beta-PtAl(110) surface (8.7 Å thick) was studied in MEAM (force field), where its surface energy equals 1.9 J m⁻².
The (101̄0) surface plane of MgCdSe₂ (magnesium cadmium selenide) (space group P6₃mc, #186) (7.5 Å thick) was studied in RPBE (remark: doubtful: it includes the strain energy of another functional's geometry), where its surface energy equals 0.4 J m⁻².
Within PET-OMat-S (machine-learned potential), the (112̄0) surface plane of HfNbW₂C₃ (hafnium niobium tungsten carbide) (space group R3m, #160) (7.9 Å thick) is found to have a surface energy of 2.7 J m⁻².
The (112̄0) surface plane of TlIn intermetallic (space group R3̄m, #166) (10.4 Å thick) was studied in LDA (VWN) (remark: doubtful: it includes the strain energy of another functional's geometry), where its surface energy equals 0.5 J m⁻².
The (010) surface plane of MgBe₃O₄ (magnesium beryllium oxide) (space group Cm, #8) (5.7 Å thick) was studied in DFT-PBE, where its surface energy equals 0.8 J m⁻².
Within DFT-PBEsol, the (010) surface of In2BrI (space group Amm2) (4.6 Å film) is found to have a surface energy of 0.1 J m⁻².
The (100) surface plane of NaLaCd₄P₄ (sodium lanthanum cadmium phosphide) (space group P2/m, #10) (14.0 Å thick) was studied in DFT-PBEsol, where its surface energy equals 0.5 J m⁻².
The (112̄0) surface plane of TiTaC₂ (titanium tantalum carbide) (space group R3̄m, #166) (6.2 Å thick) was studied in DFT-PBE (remark: doubtful: it includes the strain energy of another functional's geometry), where its surface energy equals 3.6 J m⁻².
The (100) surface plane of KZnBi intermetallic (space group P4/nmm, #129) (4.7 Å thick) was studied in rSCAN (remark: doubtful: it includes the strain energy of another functional's geometry), where its surface energy equals 0.3 J m⁻².
The (11-20) surface of δ-WN (space group P-6m2) (8.6 Å film) was studied in SCAN (remark: doubtful: it includes the strain energy of another functional's geometry), where its surface energy equals 1.8 J m⁻².
SnSiO₄(010) surface (space group Cmmm, #65) (13.0 Å thick) was studied in DFT-PBEsol (remark: doubtful: it includes the strain energy of another functional's geometry), where its surface energy equals 1.3 J m⁻².
Ga₃AlP₂As₂(010) surface (space group Cm, #8) (8.0 Å thick) was studied in DFT-PBE, where its surface energy equals 0.7 J m⁻².
The (101̄1) surface plane of Ni₃Au₂ intermetallic (space group R3̄m, #166) (7.0 Å thick) was studied in SevenNet-0 (machine-learned potential), where its surface energy equals 1.1 J m⁻².
Within SevenNet-0 (machine-learned potential), L11 CoPt(112̄0) surface (space group R3̄m, #166) (5.3 Å thick) is found to have a surface energy of 2.3 J m⁻².
Within DFT (r2SCAN), the (112̄0) surface plane of Mg₂Sn₂As₃ (magnesium tin arsenide) (space group R3m, #160) (8.1 Å thick) (remark: doubtful: it includes the strain energy of another functional's geometry) is found to have a surface energy of 0.5 J m⁻².
Within DFT-PBEsol, the (001) surface plane of TiNiGe (titanium nickel germanide) (space group Pnma, #62) (10.6 Å thick) is found to have a surface energy of 2.6 J m⁻².
Within DFT-PBE, monoclinic hafnium dioxide(010) surface (5.2 Å thick) is found to have a surface energy of 2.4 J m⁻².
MoGeSi(100) surface (space group I4mm, #107) (8.2 Å thick) was studied in PET-OMat-S (machine-learned potential), where its surface energy equals 2.1 J m⁻².
Within DFT-PBEsol, Ga₄As₃Sb(010) surface (space group Cm, #8) (4.1 Å thick) is found to have a surface energy of 0.5 J m⁻².
Within DFT (r2SCAN), the (100) surface plane of TiNiSi₂ (titanium nickel silicide) (space group Pmn2₁, #31) (3.8 Å thick) (remark: doubtful: it includes the strain energy of another functional's geometry) is found to have a surface energy of 1.5 J m⁻².
Within PBE+D3(BJ), the (0001) surface of β-Si3N4 (space group P63/m) (7.3 Å film) (remark: doubtful: it includes the strain energy of another functional's geometry) is found to have a surface energy of 3.1 J m⁻². Experimentally, Si3N4 (phase not stated) has a mean surface energy of 1.8 J/m² (clean powder).
Within DFT-PBEsol, the (100) surface of rutile TiO2 (space group P42/mnm) (11.5 Å film) is found to have a surface energy of 0.9 J m⁻². When TiO2 (rutile, P42/mnm) is measured, the mean surface energy is 2.2 J/m² (surface enthalpy).
C11b niobium disilicide(001) surface (8.2 Å thick) was studied in DFT-PBE (remark: doubtful: it includes the strain energy of another functional's geometry), where its surface energy equals 1.8 J m⁻².
GeSiO₄(010) surface (space group P2₁/c, #14) (8.7 Å thick) was studied in r²SCAN+D3(BJ)-ATM, where its surface energy equals 1.4 J m⁻².
tetragonal tungstic oxide(100) surface (space group P4/ncc, #130) (7.9 Å thick) was studied in DFT (r2SCAN), where its surface energy equals 0.9 J m⁻².
The (11-20) surface of Ti4C3N (space group R-3m) (4.6 Å film) was studied in PET-MAD-S 1.6 (machine-learned potential), where its surface energy equals 4.0 J m⁻².
Within DFT-PBE, B31 manganese monophosphide(100) surface (5.2 Å thick) is found to have a surface energy of 2.4 J m⁻².
Within EAM (force field), hcp nickel(0001) surface (space group P6₃/mmc, #194) (4.0 Å thick) is found to have a surface energy of 1.6 J m⁻². Experiment gives Ni (phase not stated) a mean surface energy of 1.81 J/m² (at melting point).
Within DFT (LDA), the (010) surface of TaMo4 (space group Fmmm) (4.5 Å film) is found to have a surface energy of 3.0 J m⁻².
Within DFT-PBEsol, Hf₃Sb₂S₃(101̄1) surface (space group P6̄2m, #189) (10.0 Å thick) is found to have a surface energy of 0.6 J m⁻².
AlBAs₂(110) surface (space group C2/m, #12) (10.5 Å thick) was studied in DFT (LDA) (remark: doubtful: it includes the strain energy of another functional's geometry), where its surface energy equals 1.2 J m⁻².
Within SCAN, the (100) surface plane of In₂GaN₃ (indium gallium nitride) (space group I4̄m2, #119) (5.2 Å thick) (remark: doubtful: it includes the strain energy of another functional's geometry) is found to have a surface energy of 1.7 J m⁻².